crystal & space group & case & method & remark & result \\
\hline
wurtzite AlN & P63mc & vacancy of N, in its lowest form at each charge & DFT-HSE06 & not checked against measurements & defect level E(+1/0) − E$_{v}$, hydrostatic strain with ΔV/V₀ = -1.5% 4.248 eV; defect level E(+1/0) − E$_{v}$, hydrostatic strain with ΔV/V₀ = +1.5% 4.241 eV; defect level E(+1/0) − E$_{v}$, (001) biaxial strain of -2% 4.317 eV; defect level E(+1/0) − E$_{v}$, (001) biaxial strain of +2% 4.064 eV; (+1/0) charge transition level above the VBM at -1% strain under uniaxial stress along [100], most favorable defect orientation 4.235 eV; (+1/0) charge transition level above the VBM at +1% strain under uniaxial stress along [100], most favorable defect orientation 4.192 eV \\
InGaZnO$_{4}$ & P2/m, no. 10 & $\mathrm{Ir_{Ga}}$, cation-ordered cell, minimum-energy defect configuration for every charge state & DFT-HSE06 & the supercell may bias an open shell's anisotropy; not checked against measurements & defect level E(+1/0) − E$_{v}$, hydrostatic strain with ΔV/V₀ = -1.5% 2.199 eV; defect level E(+1/0) − E$_{v}$, hydrostatic strain with ΔV/V₀ = +1.5% 2.230 eV; defect level E(+1/0) − E$_{v}$, (001) biaxial strain of -2% 2.392 eV; defect level E(+1/0) − E$_{v}$, (001) biaxial strain of +2% 2.088 eV; ε(+1/0) − E$_{VBM}$ under [100] uniaxial stress at -1% strain 2.240 eV; ε(+1/0) − E$_{VBM}$ under [100] uniaxial stress at +1% strain 2.182 eV \\
BN & F-43m & C on B's site next to a vacancy of B, in its lowest form at each charge & DFT-HSE06 & not checked against measurements & defect level E(-1/-2) − E$_{v}$, hydrostatic strain with ΔV/V₀ = -1.5% 2.991 eV; defect level E(-1/-2) − E$_{v}$, hydrostatic strain with ΔV/V₀ = +1.5% 2.915 eV; charge transition level ε(-1/-2) relative to the VBM at -2% biaxial strain in the (001) plane, most favorable defect orientation 2.982 eV; charge transition level ε(-1/-2) relative to the VBM at +2% biaxial strain in the (001) plane, most favorable defect orientation 2.735 eV; (-1/-2) charge transition level above the VBM at -1% strain under uniaxial stress along [110], most favorable defect orientation 2.967 eV; (-1/-2) charge transition level above the VBM at +1% strain under uniaxial stress along [110], most favorable defect orientation 2.891 eV \\
cubic Y$_{2}$O$_{3}$ & Ia-3, no. 206 & $\mathrm{N_{O}}$–$\mathrm{H_{i}}$ pair, ground-state configuration in each charge state & DFT-HSE06 & the pair may not be bound; not checked against measurements & defect level E(0/-2) − E$_{v}$, hydrostatic strain with ΔV/V₀ = -1.5% 4.570 eV; defect level E(0/-2) − E$_{v}$, hydrostatic strain with ΔV/V₀ = +1.5% 4.503 eV; charge transition level ε(0/-2) relative to the VBM at -2% biaxial strain in the (001) plane, most favorable defect orientation 4.579 eV; charge transition level ε(0/-2) relative to the VBM at +2% biaxial strain in the (001) plane, most favorable defect orientation 4.457 eV; (0/-2) charge transition level above the VBM at -1% strain under uniaxial stress along [110], most favorable defect orientation 4.541 eV; (0/-2) charge transition level above the VBM at +1% strain under uniaxial stress along [110], most favorable defect orientation 4.524 eV \\
hexagonal La$_{2}$O$_{3}$ & - & $\mathrm{Sn_{La}}$, ground-state configuration in each charge state & DFT-HSE06 & not checked against measurements & defect level E(+1/-1) − E$_{v}$, hydrostatic strain with ΔV/V₀ = -1.5% 3.001 eV; defect level E(+1/-1) − E$_{v}$, hydrostatic strain with ΔV/V₀ = +1.5% 2.964 eV; defect level E(+1/-1) − E$_{v}$, (001) biaxial strain of -2% 3.120 eV; defect level E(+1/-1) − E$_{v}$, (001) biaxial strain of +2% 2.765 eV; (+1/-1) charge transition level above the VBM at -1% strain under uniaxial stress along [100], most favorable defect orientation 2.966 eV; (+1/-1) charge transition level above the VBM at +1% strain under uniaxial stress along [100], most favorable defect orientation 2.959 eV \\
sapphire (Al$_{2}$O$_{3}$) & - & $\mathrm{Ni_{Al}}$, ground-state configuration in each charge state & DFT-HSE06 & the supercell may bias an open shell's anisotropy; not checked against measurements & defect level E(0/-1) − E$_{v}$, hydrostatic strain with ΔV/V₀ = -1.5% 2.287 eV; defect level E(0/-1) − E$_{v}$, hydrostatic strain with ΔV/V₀ = +1.5% 2.121 eV; defect level E(0/-1) − E$_{v}$, (001) biaxial strain of -2% 2.326 eV; defect level E(0/-1) − E$_{v}$, (001) biaxial strain of +2% 1.867 eV; (0/-1) charge transition level above the VBM at -1% strain under uniaxial stress along [100], most favorable defect orientation 2.250 eV; (0/-1) charge transition level above the VBM at +1% strain under uniaxial stress along [100], most favorable defect orientation 2.173 eV \\
monoclinic HfO$_{2}$ & - & $\mathrm{C_{O}}$–$\mathrm{Li_{i}}$ pair, ground-state configuration in each charge state & DFT-HSE06 & the supercell may bias an open shell's anisotropy; not checked against measurements & defect level E(0/-1) − E$_{v}$, hydrostatic strain with ΔV/V₀ = -1.5% 2.875 eV; defect level E(0/-1) − E$_{v}$, hydrostatic strain with ΔV/V₀ = +1.5% 2.800 eV; defect level E(0/-1) − E$_{v}$, (001) biaxial strain of -2% 2.976 eV; defect level E(0/-1) − E$_{v}$, (001) biaxial strain of +2% 2.820 eV; ε(0/-1) − E$_{VBM}$ under [100] uniaxial stress at -1% strain 2.888 eV; ε(0/-1) − E$_{VBM}$ under [100] uniaxial stress at +1% strain 2.769 eV \\
diamond cubic Si & Fd-3m, no. 227 & $\mathrm{Zn_{Si}}$–$\mathrm{V_{Si}}$ pair, ground-state configuration in each charge state & DFT-HSE06 & the spin is unsure; it may have changed its form & defect level E(-1/-2) − E$_{v}$, hydrostatic strain with ΔV/V₀ = -1.5% 0.976 eV; (-1/-2) charge transition level above the VBM at -1% strain under uniaxial stress along [110], most favorable defect orientation 0.904 eV \\
4H-SiC & - & $\mathrm{B_{C}}$–$\mathrm{P_{C}}$ pair, ground-state configuration in each charge state & DFT-HSE06 & its two charges lie on unlike sites or axes; not checked against measurements & defect level E(+1/0) − E$_{v}$, hydrostatic strain with ΔV/V₀ = -1.5% 0.530 eV; defect level E(+1/0) − E$_{v}$, hydrostatic strain with ΔV/V₀ = +1.5% 0.495 eV; defect level E(+1/0) − E$_{v}$, (001) biaxial strain of -2% 0.607 eV; defect level E(+1/0) − E$_{v}$, (001) biaxial strain of +2% 0.282 eV; (+1/0) charge transition level above the VBM at -1% strain under uniaxial stress along [100], most favorable defect orientation 0.555 eV; (+1/0) charge transition level above the VBM at +1% strain under uniaxial stress along [100], most favorable defect orientation 0.487 eV \\
β-Si$_{3}$N$_{4}$ & - & $\mathrm{Mn_{Si}}$, ground-state configuration in each charge state & DFT-HSE06 & the supercell may bias an open shell's anisotropy; not checked against measurements & defect level E(0/-1) − E$_{v}$, hydrostatic strain with ΔV/V₀ = -1.5% 1.601 eV; defect level E(0/-1) − E$_{v}$, hydrostatic strain with ΔV/V₀ = +1.5% 1.441 eV; defect level E(0/-1) − E$_{v}$, (001) biaxial strain of -2% 1.790 eV; (0/-1) charge transition level above the VBM at -1% strain under uniaxial stress along [100], most favorable defect orientation 1.508 eV; (0/-1) charge transition level above the VBM at +1% strain under uniaxial stress along [100], most favorable defect orientation 1.456 eV \\
cubic BAs & - & $\mathrm{V_{B}}$–$\mathrm{H_{i}}$ pair, ground-state configuration in each charge state & DFT-HSE06 & not checked against measurements & defect level E(-1/-2) − E$_{v}$, hydrostatic strain with ΔV/V₀ = -1.5% 1.115 eV; defect level E(-1/-2) − E$_{v}$, hydrostatic strain with ΔV/V₀ = +1.5% 1.094 eV; (-1/-2) charge transition level above the VBM at +1% strain under uniaxial stress along [110], most favorable defect orientation 1.065 eV \\
CaF$_{2}$ & Fm-3m, no. 225 & $\mathrm{Na_{Ca}}$, ground-state configuration in each charge state & DFT-HSE06 & the supercell may bias an open shell's anisotropy; not checked against measurements & defect level E(+1/0) − E$_{v}$, hydrostatic strain with ΔV/V₀ = -1.5% 0.705 eV; defect level E(+1/0) − E$_{v}$, hydrostatic strain with ΔV/V₀ = +1.5% 0.744 eV; charge transition level ε(+1/0) relative to the VBM at -2% biaxial strain in the (001) plane, most favorable defect orientation 0.679 eV; charge transition level ε(+1/0) relative to the VBM at +2% biaxial strain in the (001) plane, most favorable defect orientation 0.626 eV; (+1/0) charge transition level above the VBM at -1% strain under uniaxial stress along [110], most favorable defect orientation 0.719 eV; (+1/0) charge transition level above the VBM at +1% strain under uniaxial stress along [110], most favorable defect orientation 0.710 eV \\
diamond (C) & - & $\mathrm{Be_{C}}$, ground-state configuration in each charge state & DFT-HSE06 & - & defect level E(-1/-2) − E$_{v}$, hydrostatic strain with ΔV/V₀ = -1.5% 2.256 eV; defect level E(-1/-2) − E$_{v}$, hydrostatic strain with ΔV/V₀ = +1.5% 2.261 eV; charge transition level ε(-1/-2) relative to the VBM at -2% biaxial strain in the (001) plane, most favorable defect orientation 2.184 eV; charge transition level ε(-1/-2) relative to the VBM at +2% biaxial strain in the (001) plane, most favorable defect orientation 2.059 eV; (-1/-2) charge transition level above the VBM at -1% strain under uniaxial stress along [110], most favorable defect orientation 2.246 eV; (-1/-2) charge transition level above the VBM at +1% strain under uniaxial stress along [110], most favorable defect orientation 2.223 eV \\
c-In$_{2}$O$_{3}$ & - & $\mathrm{Ti_{In}}$–$\mathrm{O_{i}}$ pair, ground-state configuration in each charge state & DFT-HSE06 & the supercell may bias an open shell's anisotropy; not checked against measurements & defect level E(+2/+1) − E$_{v}$, hydrostatic strain with ΔV/V₀ = -1.5% 0.430 eV; defect level E(+2/+1) − E$_{v}$, hydrostatic strain with ΔV/V₀ = +1.5% 0.552 eV; charge transition level ε(+2/+1) relative to the VBM at -2% biaxial strain in the (001) plane, most favorable defect orientation 0.389 eV; charge transition level ε(+2/+1) relative to the VBM at +2% biaxial strain in the (001) plane, most favorable defect orientation 0.546 eV; (+2/+1) charge transition level above the VBM at -1% strain under uniaxial stress along [110], most favorable defect orientation 0.473 eV; (+2/+1) charge transition level above the VBM at +1% strain under uniaxial stress along [110], most favorable defect orientation 0.510 eV \\
wurtzite GaN & P63mc & Ru on Ga's site, in its lowest form at each charge & DFT-HSE06 & not checked against measurements & defect level E(+1/0) − E$_{v}$, hydrostatic strain with ΔV/V₀ = -1.5% 2.457 eV; defect level E(+1/0) − E$_{v}$, hydrostatic strain with ΔV/V₀ = +1.5% 2.429 eV; defect level E(+1/0) − E$_{v}$, (001) biaxial strain of -2% 2.479 eV; defect level E(+1/0) − E$_{v}$, (001) biaxial strain of +2% 2.258 eV; (+1/0) charge transition level above the VBM at -1% strain under uniaxial stress along [100], most favorable defect orientation 2.379 eV; (+1/0) charge transition level above the VBM at +1% strain under uniaxial stress along [100], most favorable defect orientation 2.358 eV \\
monoclinic ZrO$_{2}$ & P2$_{1}$/c, no. 14 & $\mathrm{C_{O}}$–$\mathrm{H_{i}}$ pair, ground-state configuration in each charge state & DFT-HSE06 & its two charges lie on unlike sites or axes; not checked against measurements & defect level E(+1/-1) − E$_{v}$, hydrostatic strain with ΔV/V₀ = -1.5% 2.998 eV; defect level E(+1/-1) − E$_{v}$, hydrostatic strain with ΔV/V₀ = +1.5% 2.917 eV; defect level E(+1/-1) − E$_{v}$, (001) biaxial strain of -2% 3.020 eV; defect level E(+1/-1) − E$_{v}$, (001) biaxial strain of +2% 2.940 eV; ε(+1/-1) − E$_{VBM}$ under [100] uniaxial stress at -1% strain 2.983 eV; ε(+1/-1) − E$_{VBM}$ under [100] uniaxial stress at +1% strain 2.920 eV \\
Si2N2O & Cmc21 & Sn on Si's site, in its lowest form at each charge & DFT-HSE06 & a doubtful state; not checked against measurements & defect level E(0/-2) − E$_{v}$, hydrostatic strain with ΔV/V₀ = -1.5% 4.810 eV; defect level E(0/-2) − E$_{v}$, hydrostatic strain with ΔV/V₀ = +1.5% 4.730 eV; defect level E(0/-2) − E$_{v}$, (001) biaxial strain of -2% 4.895 eV; defect level E(0/-2) − E$_{v}$, (001) biaxial strain of +2% 4.748 eV; ε(0/-2) − E$_{VBM}$ under [100] uniaxial stress at -1% strain 4.776 eV; ε(0/-2) − E$_{VBM}$ under [100] uniaxial stress at +1% strain 4.744 eV \\
hafnon (HfSiO$_{4}$) & - & $\mathrm{Bi_{Hf}}$, ground-state configuration in each charge state & DFT-HSE06 & the supercell may bias an open shell's anisotropy; not checked against measurements & defect level E(0/-1) − E$_{v}$, hydrostatic strain with ΔV/V₀ = -1.5% 2.192 eV; defect level E(0/-1) − E$_{v}$, hydrostatic strain with ΔV/V₀ = +1.5% 1.903 eV; defect level E(0/-1) − E$_{v}$, (001) biaxial strain of -2% 2.348 eV; defect level E(0/-1) − E$_{v}$, (001) biaxial strain of +2% 1.784 eV; ε(0/-1) − E$_{VBM}$ under [100] uniaxial stress at -1% strain 2.114 eV; ε(0/-1) − E$_{VBM}$ under [100] uniaxial stress at +1% strain 1.981 eV \\
HfZrO4 & Pc & Sr on Hf's site, an ordered alloy, in its lowest form at each charge & DFT-HSE06 & not checked against measurements & defect level E(0/-2) − E$_{v}$, hydrostatic strain with ΔV/V₀ = -1.5% 1.199 eV; defect level E(0/-2) − E$_{v}$, hydrostatic strain with ΔV/V₀ = +1.5% 1.197 eV; defect level E(0/-2) − E$_{v}$, (001) biaxial strain of -2% 1.251 eV; defect level E(0/-2) − E$_{v}$, (001) biaxial strain of +2% 1.146 eV; ε(0/-2) − E$_{VBM}$ under [100] uniaxial stress at -1% strain 1.170 eV; ε(0/-2) − E$_{VBM}$ under [100] uniaxial stress at +1% strain 1.220 eV \\
rutile SnO2 & P42/mnm & Ga on Sn's site next to a vacancy of O, in its lowest form at each charge & DFT-HSE06 & the supercell may bias an open shell's anisotropy; its two charges lie on unlike sites or axes; not checked against measurements & defect level E(+2/+1) − E$_{v}$, hydrostatic strain with ΔV/V₀ = -1.5% 0.073 eV; defect level E(+2/+1) − E$_{v}$, hydrostatic strain with ΔV/V₀ = +1.5% 0.140 eV; defect level E(+2/+1) − E$_{v}$, (001) biaxial strain of -2% 0.058 eV; defect level E(+2/+1) − E$_{v}$, (001) biaxial strain of +2% 0.182 eV; (+2/+1) charge transition level above the VBM at -1% strain under uniaxial stress along [100], most favorable defect orientation 0.107 eV; (+2/+1) charge transition level above the VBM at +1% strain under uniaxial stress along [100], most favorable defect orientation 0.117 eV \\
zinc-blende InP & F-43m & interstitial P, in its lowest form at each charge & DFT-HSE06 & - & defect level E(+1/0) − E$_{v}$, hydrostatic strain with ΔV/V₀ = -1.5% 1.005 eV; defect level E(+1/0) − E$_{v}$, hydrostatic strain with ΔV/V₀ = +1.5% 0.998 eV; (+1/0) charge transition level above the VBM at -1% strain under uniaxial stress along [110], most favorable defect orientation 1.000 eV; (+1/0) charge transition level above the VBM at +1% strain under uniaxial stress along [110], most favorable defect orientation 0.970 eV \\
zinc blende AlAs & F-43m, no. 216 & $\mathrm{V_{Al}}$, ground-state configuration in each charge state & DFT-HSE06 & the same atoms are lower as another defect; the spin is unsure; not checked against measurements & defect level E(+1/0) − E$_{v}$, hydrostatic strain with ΔV/V₀ = -1.5% 0.011 eV; defect level E(+1/0) − E$_{v}$, hydrostatic strain with ΔV/V₀ = +1.5% 0.159 eV; charge transition level ε(+1/0) relative to the VBM at +2% biaxial strain in the (001) plane, most favorable defect orientation 0.102 eV; (+1/0) charge transition level above the VBM at -1% strain under uniaxial stress along [110], most favorable defect orientation 0.008 eV; (+1/0) charge transition level above the VBM at +1% strain under uniaxial stress along [110], most favorable defect orientation 0.090 eV \\
alpha-Ge & - & $\mathrm{N_{Ge}}$, ground-state configuration in each charge state & DFT-HSE06 & - & defect level E(+1/0) − E$_{v}$, hydrostatic strain with ΔV/V₀ = -1.5% 0.249 eV; defect level E(+1/0) − E$_{v}$, hydrostatic strain with ΔV/V₀ = +1.5% 0.223 eV; charge transition level ε(+1/0) relative to the VBM at -2% biaxial strain in the (001) plane, most favorable defect orientation 0.148 eV; charge transition level ε(+1/0) relative to the VBM at +2% biaxial strain in the (001) plane, most favorable defect orientation 0.029 eV; (+1/0) charge transition level above the VBM at -1% strain under uniaxial stress along [110], most favorable defect orientation 0.171 eV; (+1/0) charge transition level above the VBM at +1% strain under uniaxial stress along [110], most favorable defect orientation 0.183 eV \\
zinc blende Si$_{0.5}$Ge$_{0.5}$ & - & $\mathrm{Cu_{i}}$, ordered alloy, ground-state structure in each charge state & DFT-HSE06 & not checked against measurements & defect level E(+1/0) − E$_{v}$, hydrostatic strain with ΔV/V₀ = -1.5% 0.911 eV; defect level E(+1/0) − E$_{v}$, hydrostatic strain with ΔV/V₀ = +1.5% 0.917 eV; defect level E(+1/0) − E$_{v}$, (001) biaxial strain of -2% 0.779 eV; defect level E(+1/0) − E$_{v}$, (001) biaxial strain of +2% 0.712 eV; ε(+1/0) − E$_{VBM}$ under [110] uniaxial stress at -1% strain 0.838 eV; ε(+1/0) − E$_{VBM}$ under [110] uniaxial stress at +1% strain 0.869 eV \\